Calculated properties

Crystal, Space group, System, Theory, Result, experiment
ordered Sc0.5Ga0.5N, #227, -, DFT (PBEsol), calculated density 5.764 g/cc; average nearest-neighbor distance 2.160 Å; cell parameter a 8.696 Å, -
LiPt7, #225, -0.8% uniaxial strain along [110], DFT (r2SCAN), calculated density 19.27 g/cc; average nearest-neighbor distance 2.736 Å; distance from lithium to the closest atom in its first coordination shell 2.736 Å; maximum first-shell Li–neighbour separation r_max 2.762 Å; average strain perpendicular to the loading direction 0.261 %, -
1T-NiTe2, P-3m1, -, rev-vdW-DF2, calculated density 7.681 g/cc; average nearest-neighbor distance 2.592 Å; cell parameter a 3.865 Å; cell length c 5.245 Å; average Ni-site bond length (6 nearest neighbors) 2.592 Å, "density 7.575 g/cm³ (melonite, X-ray density), a = 3.869, c = 5.308 Å (melonite, cadmium iodide type)"
tricesium antimonide, #194, -, DFT (r2SCAN), calculated density 3.839 g/cc; average nearest-neighbor distance 3.877 Å; cell parameter a 6.645 Å; cell length c 11.77 Å; mean distance between the Cs site and its first-shell neighbors 4.213 Å, Cs3Sb (phase not stated): density 4.54 g/cm³ (X-ray density)
RuCoPtSi6, P3m1, -, DFT (PBEsol), calculated density 6.730 g/cc; average nearest-neighbor distance 2.345 Å; cell parameter a 3.867 Å; cell length c 9.977 Å; average Pt-site bond length (8 nearest neighbors) 2.487 Å, -
KLaZr2O6, #225, -, DFT (PBE), calculated density 5.251 g/cc; average nearest-neighbor distance 2.254 Å; cell parameter a 8.327 Å; shortest distance between zirconium and a neighbouring atom 2.082 Å, -
In3GaNSb3, Pmm2, -, DFT (PBE), calculated density 5.745 g/cc; average nearest-neighbor distance 2.594 Å; cell parameter a 4.221 Å; b-axis length 4.376 Å; cell length c 12.42 Å; average N-site bond length (4 nearest neighbors) 2.315 Å, -
ordered Hf0.5Zr0.5N, #156, -, DFT (PBEsol), calculated density 10.67 g/cc; average nearest-neighbor distance 2.245 Å; cell parameter a 3.199 Å; cell length c 15.69 Å, -
AlW7, #65, -, DFT (r2SCAN), calculated density 17.31 g/cc; average nearest-neighbor distance 2.720 Å; cell parameter a 3.171 Å; b-axis length 4.475 Å; cell length c 17.76 Å; average Al-site bond length (8 nearest neighbors) 2.716 Å, -
HfSe2, Pa-3, -, PBE+D3(BJ), calculated density 7.987 g/cc; average nearest-neighbor distance 2.679 Å; cell parameter a 6.540 Å; shortest distance between hafnium and a neighbouring atom 2.679 Å, HfSe2 (P-3m1): density 7.46 g/cm³
PbZnTe2, #115, -, DFT (PBEsol), calculated density 6.080 g/cc; average nearest-neighbor distance 2.771 Å; cell parameter a 4.495 Å; cell length c 7.135 Å; average Pb-site bond length (4 nearest neighbors) 3.108 Å, -
Nb2HfO6, #136, -, DFT (r2SCAN), calculated density 7.042 g/cc; average nearest-neighbor distance 2.009 Å; cell parameter a 4.904 Å; cell length c 9.028 Å; average Hf-site bond length (6 nearest neighbors) 2.069 Å, -
HfWV2S8, #10, -, DFT-LDA, calculated density 5.891 g/cc; average nearest-neighbor distance 2.327 Å; cell parameter a 5.987 Å; b-axis length 3.221 Å; cell length c 10.53 Å; β angle of the conventional unit cell 90.04 °, -
LuAgF4, #166, -, DFT (PBE), calculated density 6.631 g/cc, -
BeZn2S2Se, #156, -, DFT (r2SCAN), calculated density 4.147 g/cc; average nearest-neighbor distance 2.242 Å; cell parameter a 3.758 Å; cell length c 9.258 Å; average Zn-site bond length (4 nearest neighbors) 2.357 Å, -
NaAl2NbO6, P4mm, -, DFT (PBE), calculated density 3.452 g/cc; average nearest-neighbor distance 1.911 Å; cell parameter a 3.616 Å; cell length c 9.779 Å; mean distance between the Al site and its first-shell neighbors 1.915 Å, -